First-principles data

compound & case & functional & remark & phonon thermal conductivity at 300 K including only the defect's force-constant perturbation and not its mass [W/m-K] \\
\hline
4H-silicon carbide & point defect $\mathrm{Cl_{i}}$, 4H polytype, +1 charge state, defect concentration 1×10²⁰ cm⁻³, free-carrier scattering neglected, directionally averaged & HSE06 (partly with r2SCAN force constants) + T-matrix and Boltzmann transport & the same calculation in r2SCAN missed its lab check on dopants that give free carriers; the defect's scattering is probably a little low & 322 \\